Calculated properties

r²SCAN+rVV10 predicts that potassium thallium iodide (K2TlI3) in #71 has a m*_h,b of 0.33 m0, a hole effective mass along the a axis of 7.9 m0 and a m*_h,∥c of 32 m0. r²SCAN+rVV10 predicts that C18H13ClN2O in P-1 has an effective mass of holes in a direction inclined at 18° to [110] of 4.4 m0, an effective mass of holes in a direction inclined at 36° to [1−10] of 6.6 m0 and an out-of-plane hole effective mass (⊥ ab) of 27 m0. r2SCAN meta-GGA predicts that SrCeSiO5 in #15 has a m* of holes at 7° from the c-axis of 1.1 m0, a m*_h,b of 8.4 m0 and a hole effective mass at 7° from the a* axis of 13 m0. r²SCAN+rVV10 predicts that C5H10ErNO8 in #4 has a m*_h,b of 5.8 m0, an effective mass of holes in a direction inclined at 19° to [10−1] of 28 m0 and a m*_h (∥ [101]) of 35 m0.